Calculated properties

SCAN gives PtSSe in P3m1, No. 156 (at p = 3 GPa) a density of states within about 0.4 eV of the Fermi level of 0.211 states/eV per atom.
PET-OMAD-S (machine-learned potential) predicts that Cu3In2 in Cmce has a formation energy of 0.02 eV per atom.
mTASK predicts that MgZnSe2 in R3m has a hole mass (harmonic mean over directions) of 0.504 m_e.
DFT-PBEsol predicts that HgZnSSe in R3m (+1.5% biaxial strain in the (0001) plane) has a lattice constant a of 4.093 Å, a lattice constant c of 20.05 Å, a density of 6.455 g/cm³, a mean distance to the nearest neighbour of 2.457 Å, a shortest distance from Hg to its first shell of neighbours of 2.517 Å and a longest distance from Hg to its first shell of neighbours of 2.617 Å.
PET-OMat-S (machine-learned potential) gives Ni2Rh5Hf in I4/mmm, No. 139 a bulk modulus of 211 GPa.
PET-OMat-S (machine-learned potential) gives Rb4HfS4 in I-42m (remark: without LO-TO splitting) a highest zone-center phonon frequency of 350 cm⁻¹.
hybrid DFT (HSE06) gives OsKBr6 in R-3m, No. 166 (at p = 1 GPa) a lattice constant a of 7.056 Å, a lattice constant c of 19.19 Å, a density of 4.268 g/cm³, a mean distance to the nearest neighbour of 2.637 Å and a mean distance from the K site to its 12 nearest neighbours of 3.952 Å.
AM05 predicts that Sn3CoMn2 in Cmmm, No. 65 (remark: doubtful: it includes the strain energy of another functional's geometry) has a formation energy of -0.02 eV per atom.